When a single Ir adatom on Ir(111) with In in a quarter of its top layer is calculated with r2SCAN+rVV10 (remark: this method missed its lab check on metal adatoms; the added element's arrangement is assumed), the adsorption energy relative to the free atom (negative = bound) is -5.431 eV.